First-principles data

| Crystal | Functional | Shortest adsorbate-to-substrate O–Mo bond distance [Å] | Shortest adsorbate-to-substrate C–Mo bond distance [Å] | O–C bond length in the adsorbate [Å] | Longest intra-adsorbate C-C bond length [Å] |
|---|---|---|---|---|---|
| cyclo[CCH(O)CHCHCHCH](ads) on Mo(111) | rev-vdW-DF2 | 2.10 | 2.14 | 1.45 | 1.54 |